r2SCAN+rVV10 run on otherwise hydrogen-covered silicon (001)-(2×1) surface with SB steps in the rebonded configuration, reaction PH2C(CH3)3(g) → PHC(CH3)3* + H* (dissociative adsorption) at two neighbouring rebonded atoms at a step's foot (bare Si and bare Si), in-plane supercell area 4.73 nm² (remark: not checked against measurements) finished: adsorption energy before reaction (negative if bound) = -1.63 eV, reaction energy (from the separated reactants to the product) = -2.82 eV